Computed values

Calculations on CuRhMo2 (No. 47) with rSCAN yield a N(E) within ~0.2 eV of EF of 0.635 states/eV per atom and a Fermi velocity averaged over the Fermi surface of 4.763 10⁵ m/s.